Q: What does phonons alone in r²SCAN, at 300 K give for Al1 Pd6 Se2 (#107)?
A: The r2SCAN electron mean free path at 300 K is 3.2 nm.

Q: What does phonons alone in r²SCAN, at 300 K give for Bi1 Pd1 (#194)?
A: The r2SCAN electron mean free path at 300 K is 9.9 nm.

Q: What does phonons alone in r²SCAN, at 300 K give for N3 Sc2 Zr1 (#71)?
A: The r2SCAN electron mean free path at 300 K is 12.9 nm.

Q: What does phonons alone in r²SCAN, at 300 K give for oP10-chromium tetraboride?
A: The r2SCAN electron mean free path at 300 K is 32.6 nm.

Task: estimate the phonons alone in r²SCAN, at 300 K result for Cu2 Te3 (#51).
Answer: r2SCAN electron mean free path at 300 K 3.2 nm

Q: What does phonons alone in r²SCAN, at 300 K give for K1 Nb6 Se8 (#174)?
A: The r2SCAN electron mean free path at 300 K is 2.3 nm.

Q: What does phonons alone in r²SCAN, at 300 K give for La5Ni6 (Cmmm)?
A: The r2SCAN electron mean free path at 300 K is 2.2 nm.

Q: What does phonons alone in r²SCAN, at 300 K give for Mg1 Ru2 Sb1 (#225)?
A: The r2SCAN electron mean free path at 300 K is 30.1 nm.

Task: estimate the phonons alone in r²SCAN, at 300 K result for CaRe2Si2 (Imma).
Answer: r2SCAN electron mean free path at 300 K 4.9 nm

Task: estimate the phonons alone in r²SCAN, at 300 K result for C1 Ge1 V3 (#63).
Answer: r2SCAN electron mean free path at 300 K 3.1 nm

Task: estimate the phonons alone in r²SCAN, at 300 K result for Cu2 Se1 Te2 (#2).
Answer: r2SCAN electron mean free path at 300 K 4.5 nm

Q: What does phonons alone in r²SCAN, at 300 K give for zirconium dialuminide (ZrAl2) (#65)?
A: The r2SCAN electron mean free path at 300 K is 14.4 nm.

Task: estimate the phonons alone in r²SCAN, at 300 K result for Au6 Ge3 Sr2 (#167).
Answer: r2SCAN electron mean free path at 300 K 2.6 nm

Task: estimate the phonons alone in r²SCAN, at 300 K result for L12 MgAg3.
Answer: r2SCAN electron mean free path at 300 K 28.5 nm

Q: What does phonons alone in r²SCAN, at 300 K give for Ge5 Pd3 Pr2 (#72)?
A: The r2SCAN electron mean free path at 300 K is 6.2 nm.

Q: What does phonons alone in r²SCAN, at 300 K give for Pr10Sb3Te3 (P-62m)?
A: The r2SCAN electron mean free path at 300 K is 7.0 nm.

Task: estimate the phonons alone in r²SCAN, at 300 K result for C1 Hf6 N5 (#12).
Answer: r2SCAN electron mean free path at 300 K 6.7 nm

Q: What does phonons alone in r²SCAN, at 300 K give for P4 Sc5 Se1 (#87)?
A: The r2SCAN electron mean free path at 300 K is 18.1 nm.

Q: What does phonons alone in r²SCAN, at 300 K give for Rb1 Sn3 Zn1 (#63)?
A: The r2SCAN electron mean free path at 300 K is 9.7 nm.

Q: What does phonons alone in r²SCAN, at 300 K give for Er5 P4 S1 (#87)?
A: The r2SCAN electron mean free path at 300 K is 19.1 nm.

Q: What does phonons alone in r²SCAN, at 300 K give for CaZnSi (P63/mmc)?
A: The r2SCAN electron mean free path at 300 K is 7.6 nm.

Q: What does phonons alone in r²SCAN, at 300 K give for Hf1 Pd6 Sn1 (#225)?
A: The r2SCAN electron mean free path at 300 K is 18.5 nm.

Q: What does phonons alone in r²SCAN, at 300 K give for Li4 Sn3 (#71)?
A: The r2SCAN electron mean free path at 300 K is 9.4 nm.

Q: What does phonons alone in r²SCAN, at 300 K give for C2 Ga1 Hf3 (#194)?
A: The r2SCAN electron mean free path at 300 K is 11.6 nm.

Q: What does phonons alone in r²SCAN, at 300 K give for SmPtGe (Pnma)?
A: The r2SCAN electron mean free path at 300 K is 4.3 nm.

Q: What does phonons alone in r²SCAN, at 300 K give for Hg3 Mg3 Pm2 (#160)?
A: The r2SCAN electron mean free path at 300 K is 7.8 nm.

Q: What does phonons alone in r²SCAN, at 300 K give for Th4GeAs3 (Pm-3m)?
A: The r2SCAN electron mean free path at 300 K is 8.8 nm.

Q: What does phonons alone in r²SCAN, at 300 K give for Co2 N1 Zr6 (#14)?
A: The r2SCAN electron mean free path at 300 K is 1.7 nm.

Task: estimate the phonons alone in r²SCAN, at 300 K result for PrNd6Se8 (Fm-3m).
Answer: r2SCAN electron mean free path at 300 K 5.1 nm

Q: What does phonons alone in r²SCAN, at 300 K give for η-Hf3N2?
A: The r2SCAN electron mean free path at 300 K is 7.4 nm.

Task: estimate the phonons alone in r²SCAN, at 300 K result for mitrofanovite Pt3Te4 (#166).
Answer: r2SCAN electron mean free path at 300 K 12.0 nm

Task: estimate the phonons alone in r²SCAN, at 300 K result for Au3 In5 Pr2 (#36).
Answer: r2SCAN electron mean free path at 300 K 5.1 nm